Computed values

* gaseous Al(NMe3), name: (trimethylamine)aluminium: ωB97M-V//ωB97X-D3(BJ) Al 3p character of the orbital vacated on vertical ionization 93 %, contribution from outside the free atoms' occupied shells to the orbital emptied by vertical ionisation 5 %, rms radius of the orbital vacated by ionization without geometry relaxation 2.2 Å
* ZrO<sub>2</sub> in the tetragonal P42/nmc structure with Ba replacing 6.25% of the cations, charge-balanced by vacancies on 3.12% of the O sites, in-plane cell vectors of the polar phase's (111) plane scaled by +2% biaxial strain, own orientation of lowest energy, one special quasi-random Zr<sub>30</sub>Ba<sub>2</sub>O<sub>62</sub> cell: HSE06 on r2SCAN+rVV10 geometries (remark: not checked against measurements; the tetragonal cell is distorted, and is tetragonal only on average) theoretical energy band gap (counting any defect levels) 5.22 eV
* gas-phase reaction GeF(OH)3 → GeF(OH)2 + OH: a collision-limit estimate on CCSD(T)//PBE0-D3(BJ) (remark: not checked against measurements) upper-limit estimate of log10(k<sub>∞</sub> / s⁻¹) at T = 200 °C -31.4, upper-limit estimate of log10(k<sub>∞</sub> / s⁻¹) at T = 300 °C -22.9, upper-limit estimate of log10(k<sub>∞</sub> / s⁻¹) at T = 400 °C -16.8
* LiNbO3-type LiTaO<sub>3</sub>, substitutional Sb impurity at the Li site (Sb<sub>Li</sub>): r2SCAN Bader charge on Sb for defect charge state q = +4 3.08 e, Bader charge on Sb for defect charge state q = +2 2.06 e
* amorphous InGaZnO<sub>4</sub>, In atom (bonded to 4 O and 1 H; to 4 O without the defect; 2.15 Å from the defect) at interstitial H (charge -1; as H on metal; nearest metals Zn at 1.6 Å, In at 2.1 Å, Zn at 2.8 Å, In at 3.0 Å and Ga at 3.3 Å): HSE06 on r2SCAN geometries (remark: such values missed their lab check, which had only other elements; a learned potential made the glass; usually not the lowest form at this charge) ¹¹⁵In C_Q -117 MHz
* a free-standing (-111) film of 5 cation layers cut from monoclinic (P21/c) ZrO2, bare: one-shot HSE06 on r2SCAN+rVV10 orbitals and geometries (remark: this method missed its lab check; the k-mesh can miss a band edge) ionisation potential from the bulk valence band maximum averaged over the two faces 7.89 eV
* Hf(OMe)4 adsorbed on bare RuO2(110), undissociated, 0.85 molecules/nm²: r2SCAN+rVV10 (remark: this method missed its lab check; the slab's magnetism is unchecked; the slab's magnetism is probably much exaggerated; counts from the monomer, though the vapour can be largely dimers) E<sub>slab</sub>+ads − E<sub>slab</sub> − E<sub>ads</sub>,free -4.15 eV
* zinc-blende InP (space group F-43m), Nb on In's site, charge +2, no free-carrier scattering, 1e20 defects/cm³: r2SCAN + T-matrix and Boltzmann transport (remark: this method missed its lab check on dopants that give free carriers; the defect's scattering is probably a little low) loss of lattice thermal conductivity (LTC) at 300 K 61 %, extra thermal resistivity at T = 300 K 25 m K/kW
* Al<sub>2</sub>O<sub>3</sub> (amorphous, 7.2 surface OH per nm²), F atom (in a molecule with no bond to the surface; bonded to C; one of 3 alike) of intact adsorbed CF3COOH, adsorbate coverage of 0.90 per nm²: r2SCAN ΔSCF on r2SCAN+rVV10 geometries (remark: its lab check passed, but had no case like this; one small patch, and a learned potential made the glass; the surface is metastable, as it has a lower form; at best metastable, as a reacted form is lower) F 1s binding energy (referenced to the vacuum level of the adsorbate-free surface, calibrated to one measured line) 693.59 eV
* amorphous indium gallium zinc oxide with an atomic ratio of In:Ga:Zn = 4:2:3, In atom (with a share of the trapped electrons; neighbours O at 2.13, 2.17 and 2.25 Å; nearest metal In at 2.95 Å; 1.88 Å from the defect) at an O vacancy holding one H (charge -1; as H on metal; the missing O was bonded to 3 In and 1 Zn; nearest metals In at 1.9 Å, In at 2.2 Å, In at 2.2 Å, In at 2.4 Å and Zn at 2.9 Å): r2SCAN ΔSCF (remark: not checked against measurements; a learned potential made the glass; it may ionize in a larger cell; metals trap two of the electrons, and in HSE06 such forms are almost never as stable as charge +1; without the cell's charged background, about 0.2 eV higher per unit of positive charge) ΔE<sub>B</sub>(In 3d) with respect to the pristine-film In average -0.52 eV
* adsorbate-free Si(001)-(2x1), band of the Si-H stretch of SiH3 bonded to Si (the higher in wavenumber of 2 such; one mode per cell) at the reacting site after the step Si2H6(g) → Si2H5* + H* (at the two atoms of one dimer (bare Si and bare C)), 2.4 nm² supercell: r2SCAN+rVV10 (remark: not checked against measurements; this method's intensities are noisy on Si and Ge, and weak ones by twofold or more; the product may have lower forms) IR intensity per cell with the field normal to the surface 0.7 km/mol
* CoSi<sub>2</sub> (space group Fm-3m, No. 225), freestanding 3.01 nm (110) film, 16 monolayers, 300 K, transport along [1-10], projected onto atomic spheres: r2SCAN layer-resolved ballistic conductance fraction (layer 7 from the top, mixed Co–Si plane) 6.2 %, layer-resolved ballistic conductance fraction (layer 8 from the top, mixed Co–Si plane) 6.6 %
* amorphous gallium zinc oxide with an atomic Ga:Zn ratio of 1:2, Zn atom (bonded to 4 O at 1.88 to 2.04 Å), quenched sample no. 1, free of defects: HSE06 on r2SCAN geometries (remark: such values missed their lab check; a learned potential made the glass) ⁶⁷Zn quadrupole coupling C_Q (eQV_zz/h) -24.4 MHz
* amorphous indium gallium zinc oxide with an atomic ratio of In:Ga:Zn = 4:1:1, H atom (neighbours In at 2.05 Å (which has 5 O), In at 2.14 Å (5 O), In at 2.22 Å (5 O); nearest O at 2.65 and 2.65 Å) at an O vacancy holding two H (charge +2; as one H on metal and a hydroxyl; the missing O was bonded to 3 In and 1 Ga; nearest metals In at 2.2 Å, In at 2.2 Å, In at 2.3 Å, Ga at 2.4 Å and In at 3.1 Å): r2SCAN (remark: such values missed their lab check, which had only other elements; a learned potential made the glass) ²H NMR quadrupolar coupling parameter C_Q 0.023 MHz, quadrupole asymmetry parameter η 0.76
* Ti-doped polar orthorhombic HfO<sub>2</sub> (Pca2₁) with Ti on 6.25% of cation sites, film orientation (001), -1% biaxial strain, single quasi-random Hf<sub>30</sub>Ti<sub>2</sub>O<sub>64</sub> supercell, lowest unconstrained path located for switching 32 formula units: HSE06 on r2SCAN+rVV10 geometries theoretical energy band gap (at the transition state) 4.73 eV
* Au 6-atom cluster on α-cristobalite SiO<sub>2</sub>(101) with 4.9 F per square nanometre, lowest-energy geometry found, no chemical reaction with the support: PBEsol (remark: the same calculation in r2SCAN+rVV10 missed its lab check; a cluster changed between flat and heaped in this method; the flat form isn't level) energy per atom to break the cluster up completely into isolated adatoms on the surface 2.13 eV, energy required to detach a single atom from the cluster onto the bare surface as an isolated adatom 3.40 eV, formation energy per atom relative to the bulk metal 1.49 eV, energy released per atom on forming the adsorbed cluster from free gas-phase atoms (positive if exothermic) 2.24 eV, ΔE of fission into supported clusters of size 4 and 2 3.04 eV, ΔE of fission into supported clusters of size 3 and 3 4.50 eV
* dual cation-doped m-HfO<sub>2</sub> (P21/c) with La on 12.5% and Ti on 6.25% of cation sites and charge-compensating vacancies on 3.12% of O sites, zero external stress, random alloy modelled by one Hf<sub>26</sub>La<sub>4</sub>Ti<sub>2</sub>O<sub>62</sub> SQS: LDA mean strain-clamped static permittivity, electronic plus ionic 20.6, lowest principal static dielectric constant at constant strain 16.3, ε<sub>2</sub>^S (static, ε<sub>1</sub>^S ≤ ε<sub>2</sub>^S ≤ ε<sub>3</sub>^S, principal values) 21.2, largest principal low-frequency dielectric constant, clamped (fixed strain) 24.3
* the gas-phase dissociative electron attachment e⁻ + ZrO(OH) → Zr(OH)⁻ + O: B2GP-PLYP-D3(BJ)//ωB97X-D3(BJ) (remark: not checked against measurements; spin-contaminated) thermodynamic energy threshold E<sub>thr</sub> at 0 K 7.47 eV
* Si<sub>0.5</sub>Ge<sub>0.5</sub>(100)-(2×1) with its dimer atoms each bearing one H, etch step (*Ge)2(*SiH)GeH + H2O(g) → (*Ge)2(*SiH)Ge(OH) + H2(g) (H2O replacing H), surface unit cell of 1.22 nm²: r2SCAN+rVV10 (remark: not checked against measurements; one random arrangement of the alloy) reactant adsorption energy before reaction (negative means binding) -0.26 eV, reaction energy at infinite separation of both reactants and products 0.00 eV, energy of reaction from the isolated reactants to the adsorbed products, without desorption -0.07 eV, desorption energy of the product molecule 0.07 eV
* gas-phase HI activation by RhCl(PF3) through oxidative addition to yield RhHClI(PF3): ωB97M-V//ωB97X-D3(BJ) (remark: this method missed its lab check on transition metals' reaction enthalpies) molar reaction enthalpy Δ<sub>r</sub>H at T = 298 K -144.2 kJ mol⁻¹, reaction Gibbs energy Δ<sub>r</sub>G at 100 °C and 1 bar -87.4 kJ mol⁻¹, reaction Gibbs energy Δ<sub>r</sub>G at 200 °C and 1 bar -71.8 kJ mol⁻¹, reaction Gibbs energy Δ<sub>r</sub>G at 300 °C and 1 bar -56.2 kJ mol⁻¹, reaction Gibbs energy Δ<sub>r</sub>G at 400 °C and 1 bar -40.8 kJ mol⁻¹
* MoC (space group P-6m2), Ru on Mo's site, rich limits set by the pure elements or spontaneous vacancies, ignoring other compounds: r2SCAN (remark: not checked against measurements) Ru impurity formation energy in the Mo-rich limit, referenced to bulk Ru 0.97 eV, Ru impurity formation energy in the C-rich limit, referenced to bulk Ru 0.54 eV
* TiAlN<sub>2</sub> (space group I4<sub>1</sub>/amd, No. 141), substitutional Mo impurity at the Ti site (Mo<sub>Ti</sub>), alloy with ordered site occupancies: r2SCAN Mo Bader charge 1.46 e, Mo site moment, m(Mo) 0.0 μB, trace of the relaxation volume tensor 1.2 Å3, d<sub>min</sub>(Mo-N) 2.13 Å
* amorphous HfO2 and amorphous SiO2 between TiN(001) electrodes with 1.7 more O per nm², O atom (bonded to 1 Al at 1.86 Å and 2 Hf at 2.07 to 2.09 Å; bonded to the added Al; 1.9 Å into the amorphous HfO2 from the electrode's outer plane) at Al on Ti's site (in the electrode's outer plane against the amorphous HfO2) in a stack: r2SCAN ΔSCF (remark: atoms' shifts narrowly missed their lab check; one small model of the interface; the shift's zero is unsure by a few tenths of an eV) O 1s XPS peak shift toward higher binding energy relative to the mean line of defect-free a-HfO<sub>2</sub> at 3–5.5 Å from the metal -0.60 eV
* surface-bound N(CH<sub>3</sub>)<sub>2</sub> on the mixed Ru/Si-terminated (110) plane of RuSi with the CsCl crystal structure, 0.97 nm² surface supercell: optB88-vdW//rev-vdW-DF2 (remark: not checked against measurements; at best metastable in rev-vdW-DF2; a forced packing, past saturation) average formation energy per adsorbate at a coverage of 8.2 nm⁻², relative to gas-phase CH<sub>4</sub>, NH<sub>3</sub> and H<sub>2</sub> 4.18 eV
* step TaI<sub>5</sub>* + Al* → TaI<sub>4</sub>* + AlI* on Al<sub>3</sub>Ta(110) with Al termination: rev-vdW-DF2 (remark: this method puts whole depositions too far uphill; the surface itself rearranges) energy change of the surface reaction, each species adsorbed on its own -1.04 eV
* amorphous Si3N4 with 4.3 NH2 and 4.3 NH per nm², inhibitor layer of chlorotrimethylsilane (bound by SiMe3Cl + H* → SiC3H9* + HCl), 1.16 nm² cell: HSE06-D3(BJ)//r2SCAN+rVV10 (remark: r2SCAN+rVV10 missed its lab check on layers' densities and losses; one patch of a glass that a learned potential made; the full layer is unfavourable at 200 °C and 100 Pa; the slab has a lower form; this layer may not form) θ<sub>sat</sub>, until sites run out or further molecules gain over 0.5 eV less than the first 2.6 molecules per nm²
* clean W(110) vs. a-Si<sub>3</sub>N<sub>4</sub>, σ(NH<sub>2</sub>) = 4.3 nm⁻², σ(NH) = 4.3 nm⁻², initial uptake of MoCl5 after the inhibitor thiophene (100 Pa; a layer with a one-molecule gap in each cell wherever it stays), precursor supplied at 10 Pa: transition-state theory on r2SCAN+rVV10 (no better than guessing on published processes) (remark: this method missed its lab check on sticking probabilities; first steps on ideal surfaces, not a film's selectivity; one patch of a glass that a learned potential made; the slab has a lower form; this approach missed its lab check on selectivity; uptake on Si3N4 may be too high; uptake on W(110) may be too high) log10 of the uptake rate ratio of W(110) to Si<sub>3</sub>N<sub>4</sub> at 250 °C 0.0, log10 of the uptake rate ratio of W(110) to Si<sub>3</sub>N<sub>4</sub> at 400 °C 0.1, log10 of the uptake rate ratio of W(110) to Si<sub>3</sub>N<sub>4</sub> at 550 °C 0.5
* gaseous ReH, name: rhenium monohydride: ωB97X-D3(BJ) ZPE correction 0.131 eV, harmonic vibrational frequency 2118 cm^-1
* rutile TiO2 (space group P42/mnm), interstitial Li: r2SCAN with HSE06 band edges + a polaron self-interaction correction (remark: a lower state may be missing; the host's gap is unsure) ε(0/+) − E<sub>v</sub> 3.27 eV, E<sub>c</sub> − ε(0/+) 0.10 eV
* bare Ru(0001) slab, reaction HfCp(OMe)3 → C8H13HfO3* + H* (by C-H scission; HfCp(OMe)3 = (cyclopentadienyl)trimethoxohafnium) at a full inhibitor layer of butanethiol (bound by BuSH → C4H9S* + ½ H2; 5.7 per nm²), less one molecule per cell,, 1.57 nm² surface unit cell: r2SCAN+rVV10 (remark: an unconfirmed saddle) C–H distance between the reacting atoms in the transition state 1.60 Å, H–Ru distance between the reacting atoms in the transition state 2.12 Å, C–Ru distance between the reacting atoms in the transition state 2.37 Å
* (Y, V)-codoped t-ZrO<sub>2</sub> (P42/nmc) with dopants on 9.38% and 9.38% of cation sites, respectively, zero external stress, random alloy modelled by one Zr<sub>26</sub>Y<sub>3</sub>V<sub>3</sub>O<sub>64</sub> SQS: HSE06 (remark: not checked against measurements) average high-frequency dielectric constant ε<sub>∞</sub> 4.72
* gaseous CH3F, name: fluoromethane: CCSD(T)//ωB97X-D3(BJ) vertical IE 13.37 eV, adiabatic ionisation energy 12.51 eV